Calculated properties

PET-OMAD-S (machine-learned potential) predicts that Ir4CuAl2Ga intermetallic (space group Fmm2) has an energy of mixing from Ir4CuGa3 and Ir4CuAl3 in the I4/mmm structure of 3.971 meV/atom.